{"compound": "CH2CCHCCH adsorbed on CoAl(110) exposing both Al and Co atoms", "method": "rev-vdW-DF2", "remark": "this method missed its lab check", "adsorption energy (negative values indicate binding) [eV]": -4.42, "ΔE_form (ref. CH4(g) and H2(g)) [eV]": 4.94}
{"compound": "otherwise H-covered Si(001)-(2×1) with SB steps (rebonded)", "system": "reaction SiHCl3(g) → SiCl3* + H* (dissociative adsorption) at two neighbouring rebonded atoms at a step's foot (bare Si and bare Si), 4.73 nm² surface cell", "method": "RPBE//r2SCAN+rVV10", "remark": "r2SCAN+rVV10 missed its lab check on barriers", "transition-state energy relative to the adsorbed state [eV]": 0.04, "E_TS − E(separated reactants) [eV]": 0.22, "activation energy of the reverse reaction [eV]": 2.18, "overall energy barrier (largest rise from any state to a later one) [eV]": 0.22}
{"compound": "MoOF4 + BH3 → MoH(BH2O)F4 (addition, gas phase)", "method": "r2SCAN-D4//ωB97X-D3(BJ)", "remark": "not checked against measurements; a species has a lower, rearranged form", "molar reaction enthalpy Δ_rH at T = 298 K [kJ mol⁻¹]": 1.3}
{"compound": "a-Ga-Zn-O (cation ratio Ga:Zn = 5:1)", "system": "O atom (bonded to 3 Ga; 3.58 Å from the defect) at interstitial H (charge +1; as a hydroxyl; nearest metals Ga at 2.3 Å, Ga at 2.4 Å, Ga at 2.5 Å, Ga at 2.5 Å and Ga at 3.1 Å)", "method": "LAK on r2SCAN geometries", "remark": "such values missed their lab check; a learned potential made the glass", "¹⁷O C_Q [MHz]": 4.75}
{"compound": "gaseous BaS", "system": "name: barium monosulfide", "method": "ωB97M-V without VV10//ωB97X-D3(BJ)", "remark": "not checked against measurements", "static isotropic electronic polarizability α_iso [Å³]": 12.5}
{"compound": "C–Cd pair (neutral atoms, isolated)", "system": "lowest state found, E(AB) − E(A) − E(B)", "method": "scalar-relativistic LDA", "remark": "not checked against measurements", "two-body interaction energy at 1 Å separation [eV]": 43.13, "two-body interaction energy at 1.1 Å separation [eV]": 27.04, "two-body interaction energy at 1.2 Å separation [eV]": 16.75, "two-body interaction energy at 1.3 Å separation [eV]": 10.01, "two-body interaction energy at 1.4 Å separation [eV]": 5.571, "two-body interaction energy at 1.5 Å separation [eV]": 2.660}
{"compound": "the gas-phase dissociative electron attachment e⁻ + MgClI → MgCl⁻ + I", "method": "CCSD(T)//ωB97X-D3(BJ)", "remark": "not checked against measurements", "0 K thermochemical threshold energy [eV]": 1.78}
{"compound": "bare W(110)", "system": "reaction HfCp(NMe2)3 → Hf(C5H5)(NMe2)2* + NMe2* (HfCp(NMe2)3 = (cyclopentadienyl)tris(dimethylamido)hafnium) at a full inhibitor layer of trimethoxy(propyl)silane (bound by Si(nPr)(OMe)3 → SiC5H13O2* + CH2O* + ½ H2; 2.0 per nm²), 1.48 nm² cell, gas at 10 Pa", "method": "transition-state theory on rev-vdW-DF2//r2SCAN+rVV10", "remark": "not checked against measurements; from a constrained structure, not a true saddle; the inhibitors move aside, over an unknown barrier; with estimated vibrations", "base-10 logarithm of the unimolecular rate constant from the adsorbed state in s⁻¹ at 250 °C": -31.1}